Within r2SCAN, Ca2Cu7Zn3 (P2/m) is found to have a spectral extent of optical hyperbolicity of 0.00 eV and a mean interband ε″ (800–2500 nm) of 30.